Calculated properties

We ran DFT (PBEsol) on Sn2Zn2AsP2Sb (No. 1) and found that its volume is 25 Å3/atom. When Zn substituting for Au (site 2 of 5) in PtAu15 (P-6m2) (6.67% Zn) is calculated with HSEsol, the N(E) within ~0.4 eV of EF is 0.248 states/eV per atom. When a neutral C-site vacancy (VC) (site 2 of 2) in Zr8C4N3O (No. 166) (32-atom cell) is calculated with DFT (PBEsol), the N(E) within ~0.4 eV of EF is 0.285 states/eV per atom. We ran DFT (PBEsol) on a neutral Co-site vacancy (VCo) (site 1 of 3) in NiCo3La2Si4 (No. 115) (30-atom cell, from the pure elements) and found that its E_form is 1.8 eV.